[r2SCAN] ScBi₃O₆ (010) surface (P2₁/c), 12.3 Å film (remark: doubtful: the cell isn't fully relaxed): surface energy per unit area = 0.5 J/m^2
[MS-B86bl] ordered Hf₀.₅Zr₀.₅Ir₂ (F4̄3m): volume per atom = 16 Å³ per atom
[r2SCAN] Sr₃PtGa₃Ge₂ (P6̄2m): elastic stiffness c44 = 51.97 GPa, Voigt-Reuss-Hill Poisson ratio ν_VRH = 0.270, longitudinal sound velocity vl (polycrystalline) = 3.885 km/s, polycrystalline transverse sound velocity = 2.180 km/s, elastic-constant Debye temperature TD = 254.7 K
[r2SCAN] Hf₃NbC₄ (Cmmm), neutral vacant hafnium site (Va_Hf) (site 1 of 2), 32-atom cell (remark: doubtful: the cell's symmetry or starting geometry may have kept it from a lower structure): DOS within ~0.4 eV of EF = 0.208 states/eV per atom
[HISS] Ca2RuZn6 (P-3m1), (0001) surface, 5.8 Å film (remark: doubtful: it includes the strain energy of another functional's geometry): surface energy per unit area = 0.8 J/m^2
[LDA] IrCoCu₂Al₆ (P3m1), neutral cobalt-on-aluminum antisite defect (Co_Al) (next to 6 Al, 3 Co and 3 Cu), 40-atom cell (remark: doubtful): cell spin magnetic moment = 2.472 μB
[HSE06] Sr₅Ga₂ (C2/c): theoretical VBM–CBM gap = 0.0 eV
[r2SCAN] Zr₁₁TiPdIn₃ (P4mm): DOS within ~0.4 eV of EF = 1.007 states/eV per atom
[PBEsol] CaLaSe2 (I41/amd), neutral Se vacancy, 32-atom cell: DOS within ~0.4 eV of EF = 0.447 states/eV per atom
[PET-OMat-S (machine-learned potential)] AgAuInBSe₄ (I4̄): volume per atom = 24 Å³ per atom
[r2SCAN] Eu2SO6 (C2/c), neutral O vacancy (site 3 of 3), 36-atom cell: DOS within ~0.4 eV of EF = 0.377 states/eV per atom, spin polarisation of the electronic states near the Fermi level = 100 %, cell spin magnetic moment = 50 μB, maximum local spin moment = 6.224 μB
[HSE06] Ag2ZnSiO4 (I-4), (100) surface, 4.9 Å film: theoretical VBM–CBM gap = 3.1 eV